## bare Al(111) substrate, ordered monolayer of the alkyne C8H6 (R-C≡CH → RCC* + ½ H2, R = phenyl), packing density 4.84 molecules/nm², 2 per supercell
rev-vdW-DF2 results
remark: this kind of calculation missed its lab check
monolayer height, measured from the uncoated surface's highest atom to the molecules' highest atom with H omitted: 7.2 angstrom

## interstitial O near the interface of amorphous HfO2 on amorphous InGaZn4O7, 2.4 Å into the amorphous HfO2 from interface 1, bonded to 3 Hf + 1 O at charge +2, bonded to 4 Hf at charge -2, Fermi level at the VBM of amorphous InGaZn4O7, against O2 molecules
HSE06 results
remark: one site in one model; includes a wider rearrangement of the stack; the defect moves or rebonds away from this site; not converged with the cell's size; not checked against measurements
formation energy for a defect charge of -1: 3.56 eV
formation energy for a defect charge of -2: 4.87 eV

## gas-phase addition MoO2(acac)2 + BH3 → MoH(O)(BH2O)(acac)2, acac: acetylacetonate
r2SCAN-D4//ωB97X-D3(BJ) results
remark: not checked against measurements
enthalpy of the singlet transition state for step 1 of 2 relative to the separated reactants at 298 K: -56.9 kJ/mol

## amorphous In-Ga-Zn oxide (In:Ga:Zn = 1:4:1), O atom (bonded to 2 Ga and 1 Zn at 1.90 to 2.07 Å), defect-free, quenched sample 7
HSE06 on r2SCAN geometries results
remark: such values missed their lab check; a learned potential made the glass
¹⁷O quadrupolar coupling constant C_Q: 3.98 MHz

## tetragonal Zr2Si (I4/mcm, tetragonal), randomly placed Zr vacancies, 6.2 defects per 100 total sites or 9% of Zr sites, initial moments parallel, no phonons, isotropic average, spin-up and spin-down conductivities summed
PBEsol + Kubo-Greenwood results
remark: spin mixing could raise it; from only one cell; not fully relaxed; relaxed without spin
residual electrical resistivity: 135 μΩ cm
residual resistivity per unit defect concentration: 22 μΩ cm per % of sites

## Ti-decorated Σ9 (221)[1-10] symmetric tilt grain boundary in bcc Mo, solute coverage of 1.12 nm⁻²
PBEsol results
remark: the same calculation in r2SCAN missed its lab check
energy change on moving the solute from its most stable bulk Mo site to the most stable segregation site (negative if bound): -0.21 eV

## Ge at the fcc Cu Σ17(410)[001] symmetric tilt grain boundary, solute coverage of one atom per 0.79 nm²
RPBE results
remark: the same calculation in r2SCAN missed its lab check
minimum segregation energy over all sites, relative to a substitutional site in bulk Cu (negative if bound): -0.31 eV

## interstitial H near the interface of ZrO2/SiO2 on Si(001), depth 0.4 Å in the amorphous ZrO2, from interface 2 (the first interface between SiO2 and ZrO2), 1 O neighbours in charge state +1, 2 Zr in charge state -1
HSE06 results
remark: one site in one model; one charge is only metastable; the H stays a proton, with its electrons on the stack's own atoms; its depth differs with its charge; this method missed its lab check
0/-1 CTL with respect to the VBM of Si: -0.38 eV
EC − Et (0/-1, Si): 1.50 eV
E(0/-1) − EV, with EV of amorphous SiO2: 3.09 eV
(0/-1) charge transition level below the CBM of amorphous SiO2: 4.38 eV
E(0/-1) − EV, with EV of amorphous ZrO2: 2.72 eV
(0/-1) charge transition level below the CBM of amorphous ZrO2: 2.34 eV

## adsorbate-free Ir(111), band of the rock of CH3 bonded to Pt (6 modes per cell) at the reacting site after the step Pt(MeCp)Me3 → C9H15Pt* + H* (Pt(MeCp)Me3 dissociates at a C-H bond of the ring's methyl), in-plane cell area of 1.0 nm²
r2SCAN+rVV10 results
remark: not checked against measurements; the product may have lower forms
integrated IR absorption intensity per cell, polarised along the surface normal: 14 km/mol

## interstitial O defect in the near-interface region of an amorphous HfO2/monolayer WS2 stack, d = 3.7 Å from interface 2 into a-HfO2, bonding: 2 Hf (q = 0), 4 Hf (q = -2)
HSE06+D3(BJ) results
remark: one site in one model; the defect moves or rebonds away from this site
net spin magnetic moment in charge state 0: 0.00 μ_B
nearest-neighbor distance of the O atom, to Hf, charge state 0: 1.933 angstrom
IAO atomic charge of O for the defect in charge state 0: -0.72 e

## a Si dangling bond (backed by one Ge, one O and one Si) near the interface of SiO2 on Si0.5Ge0.5(001) strained to Si, 0.7 Å into the Si0.5Ge0.5 from interface 2, total charge -1, reaction: Si-H → bare Si + H in a nearby bond
HISS results
remark: one path at one site in one model; more than one step, with one saddle converged; the same calculation in HSE06 missed its lab check
energy of the transition state relative to the neutral passivated site alone and an electron at the conduction edge of Si0.5Ge0.5: 3.26 eV

## cubic GaAs, complex of Sn at the Ga position and a vacancy on the As sublattice, spin-polarized, total moment 0 μB at charge state +2 and 1 μB at charge state +1
DD-r2SCAN results
remark: one charge is never the lowest (negative U); such values missed their lab check
reorganisation energy λ for q = +2, starting at the q = +1 equilibrium geometry: 0.35 eV
Huang–Rhys factor for lattice relaxation after the charge-state change +1 → +2, evaluated in charge state +2: 30
effective phonon energy ħΩ in charge state +2, along the +2/+1 configuration coordinate: 11 meV
reorganisation energy λ for q = +1, starting at the q = +2 equilibrium geometry: 0.48 eV
Huang–Rhys factor for lattice relaxation after the charge-state change +2 → +1, evaluated in charge state +1: 36
effective phonon energy ħΩ in charge state +1, along the +2/+1 configuration coordinate: 13 meV